DFT results

DFT (r2SCAN) gives SrMgH4 (Cmc21) a formation enthalpy of -0.49 eV/atom.
DFT (r2SCAN) gives LiMnCl3 (P1) a calculated density of 2.74 g cm⁻³, an energy relative to the most stable decomposition products of 16 meV per atom and a cohesive energy of 3.53 eV/atom.
DFT (PBE) predicts that CsSiBO4 (P63mc) has an average volume per atom of 13.4 Å³/atom.
r2SCAN+U predicts that Li3Ni2RuO6 (C2) has an average volume per atom of 8.9 Å³/atom.